{"compound": "Al3As5BGa", "space_group": "Imm2", "method": "PBEsol", "mean electron effective mass [m_e]": 0.19}
{"compound": "ordered Ga0.2Al0.8As0.8P0.2", "space_group": "I-4m2", "method": "HSE06", "calculated band gap [eV]": 2.06}